DFT results

formula; space group; system; functional; remark; work function change relative to the clean surface [eV]
copper; No. 225; solute Ag on the (100) surface, one terrace-adsorbed Ag atom per 7.6 Å of ledge, on an unreconstructed vicinal (9 1̄ 1) face with ledges along [011] and terraces 11.4 Å across; DFT-PBEsol; converged only to about 0.04 eV; -0.30